First-principles data

IrFeV2 [P42/mmc] by r²SCAN (remark: the magnetic order is undecided) -> magnetic moment 0.72 μB/atom
VTiCa2N4 [P21/m], double counting: fixed, bands: pbesol, kelvin: 600 by PBEsol+DMFT at 600 K with a fixed double counting -> magnetic ions' share of the states at the poorer edge of the gap by DMFT, taken as 0 if there is no gap or a wide band sets it 0.00 %
FeHfP(20-21) [P-62m] by r²SCAN -> surface energy 1.99 J/m2
Mo2WN6 [Cmcm] by r²SCAN+rVV10 -> volume 9.4 Å³/atom
YCo3Ti2N4 [P1] by r²SCAN -> formation energy -1.06 eV/atom
SrRa3Si2O8 [C2/c] by r²SCAN -> density 6.67 g/cm³, cohesive energy 5.91 eV/atom
Fe2(SO4)2(OH)2·7H2O [P1] by r²SCAN+U+rVV10 -> largest atomic moment 4.05 μB, magnetisation 0.00 T, lead of parallel spins over the best other order -58 meV per magnetic atom
CuMnOSe [P21/c] by r²SCAN+rVV10 -> volume 15.6 Å³/atom
Be3Zn3P4 [P-43m] by r²SCAN -> volume 15.4 Å³/atom
MgLiKTe2 [I-4m2] by G0W0 with the Bethe-Salpeter equation (from r²SCAN) -> energy of the lowest direct exciton by G0W0 and the Bethe-Salpeter equation 3.83 eV, calculated binding energy of the exciton that the optical gap counts 0.24 eV
MnV3 [R-3m] by r²SCAN -> shear modulus 91 GPa, Young's modulus 211 GPa
Au2YNaAs2 [Pnnm], start: HSE06 by G0W0@HSE06 with spin-orbit coupling -> margin of the class by G0W0 0.48 eV, inversion energy by G0W0 (negative if inverted) -0.48 eV, lasting inversion energy by G0W0 -0.48 eV
NiLuO2 [I41/amd] by r²SCAN+U -> formation energy -2.45 eV/atom
Pb4OSe3 [Pm-3m], (221) surface by r²SCAN+rVV10 (remark: perhaps lowered by a distortion) -> surface energy 0.23 J/m2
B11O3S9 [P3] by r²SCAN+rVV10 -> calculated band gap 2.80 eV
Fe2TmTe4(10-14) [P-3m1] by r²SCAN -> surface energy 0.23 J/m2
PbFe5Y12 [Immm] by LDA -> shear modulus 32 GPa, Young's modulus 83 GPa
NiCu3O5 [P-1] by r²SCAN+U (remark: the magnetic order is undecided) -> largest atomic moment 1.62 μB, magnetisation 0.00 T, size of the spin polarisation at Fermi level 0.00 %, lead of parallel spins over the best other order -21 meV per magnetic atom
In2NiCo3Sc4 [Amm2] by r²SCAN -> shear modulus 48 GPa, Young's modulus 122 GPa
Cu3ScTi3O9 [P3] by r²SCAN -> formation energy -2.53 eV/atom
In4GeSb2Te [I-42m] by r²SCAN+rVV10 -> magnetic moment 0.00 μB/atom
cesium perchlorate [P2/c] by a learned potential, harmonic, on a structure that the potential relaxed and DFT didn't -> lowest optical phonon at Γ (negative if imaginary) by a learned potential 20 cm⁻¹, highest phonon at Γ without the LO shift by a learned potential 1190 cm⁻¹, lowest phonon among the waves that double the cell (negative if imaginary) by a learned potential 22 cm⁻¹, most imaginary phonon (negative, or 0 if there is none) by a learned potential 0 cm⁻¹, top of the phonon spectrum by a learned potential 1191 cm⁻¹, mean phonon frequency by a learned potential 437 cm⁻¹
BiBa3N [P63/mmc] by r²SCAN+rVV10 -> volume 33.6 Å³/atom
MgCu2SiTeSe3 [Cm] by the RPA on the bulk modulus (on r²SCAN's orbitals) -> bulk modulus by the RPA 60 GPa